- clean (111) surface of copper, O atom (in ClO2W; bonded to W, and to Cu of the surface; one of 2 alike) of reacted WO2Cl2 (split into ClO2W (on Cu) and Cl (on Cu)), at a coverage of 1.14/nm²: r2SCAN+rVV10 (remark: other products may be lower) bond length O-W 1.74 Å, bond length O-Cu (to the surface) 2.12 Å, height above the adsorbate-free surface's top heavy atom 2.2 Å